* FeSbTe in P2_1/c: HSE06 hybrid DFT shortest Fe–neighbor distance in the first coordination shell 2.461 Å, largest Fe–ligand distance in the first coordination shell 2.599 Å